DFT results

Crystal	Space group	Case	Functional	Remark	Result
monoclinic Nb₄TiZrN₆	C2	P = 6 GPa	DFT (LDA)	-	density of states within about 0.4 eV of the Fermi level 0.376 states/eV per atom
tetragonal Nb₃Hf₅C₈	P4/mmm	50% unlike-species pairs, P4/mmm ordering	DFT-PBEsol	-	density of states within about 0.4 eV of the Fermi level 0.259 states/eV per atom; energy relative to the P4/mmm order with 17% unlike pairs -7.985 meV/atom
orthorhombic TaNb₂VO₈	Cmm2	-	LAK	-	density of states within about 0.4 eV of the Fermi level 0.260 states/eV per atom; spin polarisation near the Fermi level 83.83 %; largest spin moment on one atom 2.326 μB
TaNb5N6	Imm2	-	DFT-PBEsol	-	density of states within about 0.4 eV of the Fermi level 0.148 states/eV per atom
tetragonal Ta₂SrLi₂Te₇	I4/mmm	-	DFT-PBEsol	-	density of states within about 0.4 eV of the Fermi level 0.490 states/eV per atom
monoclinic Zr₃CN₂	C2/m	44% unlike-species pairs, C2/m ordering	DFT (LDA)	-	density of states within about 0.4 eV of the Fermi level 0.290 states/eV per atom
monoclinic Ti₈CN₃	P2/m	P = 12 GPa	DFT-r2SCAN	-	density of states within about 0.4 eV of the Fermi level 0.466 states/eV per atom
tetragonal Ni₉Fe₂Mn	P4/mmm	(001)-plane biaxial strain: -0.5%	DFT-PBEsol	-	density of states within about 0.4 eV of the Fermi level 0.850 states/eV per atom; spin polarisation near the Fermi level -33.65 %; largest spin moment on one atom 3.201 μB; energy relative to the unstrained cell 0.451 meV/atom; mean in-plane stress, positive in tension -1.389 GPa
tetragonal PtMn₃N	P4̄m2	biaxially strained by -3.6% in the (001) plane, cell otherwise fixed	DFT-PBEsol	-	density of states within about 0.4 eV of the Fermi level 0.932 states/eV per atom; largest spin moment on one atom 2.326 μB; energy relative to the unstrained cell 44.64 meV/atom; mean in-plane stress, positive in tension -18.86 GPa
trigonal MoWTa₂Se₈	P3m1	(0001)-plane biaxial strain: +3%	r2SCAN+rVV10	doubtful	density of states within about 0.4 eV of the Fermi level 0.339 states/eV per atom
trigonal In₄Cu₇Ni	P3̄m1	P = 8 GPa	DFT-PBEsol	-	density of states within about 0.4 eV of the Fermi level 0.251 states/eV per atom
hexagonal Pb₆Fe₆Nb	P6/mmm	-	vdW-DF-cx	-	density of states within about 0.4 eV of the Fermi level 0.817 states/eV per atom; spin polarisation near the Fermi level -38.42 %; largest spin moment on one atom 2.444 μB